gaseous Si(NHSiMe3), name: (trimethylsilylamido)silicon
functional: ωB97M-V//ωB97X-D3(BJ)
Si 3p share of the orbital emptied by vertical ionization: 94 %
root-mean-square radius of the orbital emptied by vertical ionization: 1.8 Å

gaseous Si5H12, name: neopentasilane
functional: ωB97M-V//ωB97X-D3(BJ)
Si 3p share of the orbital emptied by vertical ionization: 77 %
H 1s share of the orbital emptied by vertical ionization: 17 %
root-mean-square radius of the orbital emptied by vertical ionization: 2.3 Å

gaseous SiH(SH), name: hydrido(sulfanyl)silicon
functional: ωB97M-V//ωB97X-D3(BJ)
Si 3p share of the orbital emptied by vertical ionization: 44 %
Si 3s share of the orbital emptied by vertical ionization: 27 %
S 3p share of the orbital emptied by vertical ionization: 15 %
H 1s share of the orbital emptied by vertical ionization: 10 %
root-mean-square radius of the orbital emptied by vertical ionization: 1.8 Å

gaseous SiH2(SH), name: dihydrido(sulfanyl)silicon
functional: ωB97M-V//ωB97X-D3(BJ)
Si 3p share of the orbital emptied by vertical ionization: 56 %
S 3p share of the orbital emptied by vertical ionization: 22 %
Si 3s share of the orbital emptied by vertical ionization: 12 %
H 1s share of the orbital emptied by vertical ionization: 7 %
root-mean-square radius of the orbital emptied by vertical ionization: 1.8 Å

gaseous SiCl2(OMe), name: dichloro(methoxo)silicon
functional: ωB97M-V//ωB97X-D3(BJ)
Si 3p share of the orbital emptied by vertical ionization: 30 %
Si 3s share of the orbital emptied by vertical ionization: 26 %
Cl 3p share of the orbital emptied by vertical ionization: 25 %
O 2p share of the orbital emptied by vertical ionization: 11 %
share of the orbital emptied by vertical ionization that lies outside the free atoms' occupied shells: 6 %
root-mean-square radius of the orbital emptied by vertical ionization: 1.8 Å

gaseous Si(SiH3)2, name: bis(silyl)silicon
functional: ωB97M-V//ωB97X-D3(BJ)
Si 3p share of the orbital emptied by vertical ionization: 67 %
Si 3s share of the orbital emptied by vertical ionization: 17 %
H 1s share of the orbital emptied by vertical ionization: 11 %
share of the orbital emptied by vertical ionization that lies outside the free atoms' occupied shells: 4 %
root-mean-square radius of the orbital emptied by vertical ionization: 1.9 Å

gaseous SiH2(OiPr), name: dihydrido(isopropoxo)silicon
functional: ωB97M-V//ωB97X-D3(BJ)
Si 3p share of the orbital emptied by vertical ionization: 58 %
O 2p share of the orbital emptied by vertical ionization: 14 %
Si 3s share of the orbital emptied by vertical ionization: 13 %
H 1s share of the orbital emptied by vertical ionization: 9 %
root-mean-square radius of the orbital emptied by vertical ionization: 1.7 Å

gaseous SiMe2(OH), name: hydroxodimethylsilicon
functional: ωB97M-V//ωB97X-D3(BJ)
Si 3p share of the orbital emptied by vertical ionization: 53 %
Si 3s share of the orbital emptied by vertical ionization: 15 %
O 2p share of the orbital emptied by vertical ionization: 10 %
C 2p share of the orbital emptied by vertical ionization: 8 %
H 1s share of the orbital emptied by vertical ionization: 7 %
share of the orbital emptied by vertical ionization that lies outside the free atoms' occupied shells: 5 %

gaseous SiHI2, name: diiodosilyl radical
functional: ωB97M-V//ωB97X-D3(BJ)
Si 3p share of the orbital emptied by vertical ionization: 42 %
I 5p share of the orbital emptied by vertical ionization: 36 %
Si 3s share of the orbital emptied by vertical ionization: 14 %
H 1s share of the orbital emptied by vertical ionization: 4 %
root-mean-square radius of the orbital emptied by vertical ionization: 2.1 Å

gaseous SiCpF2, name: (cyclopentadienyl)difluorosilicon
functional: ωB97M-V//ωB97X-D3(BJ)
Si 3p share of the orbital emptied by vertical ionization: 40 %
Si 3s share of the orbital emptied by vertical ionization: 24 %
C 2p share of the orbital emptied by vertical ionization: 15 %
F 2p share of the orbital emptied by vertical ionization: 12 %
share of the orbital emptied by vertical ionization that lies outside the free atoms' occupied shells: 6 %
root-mean-square radius of the orbital emptied by vertical ionization: 1.7 Å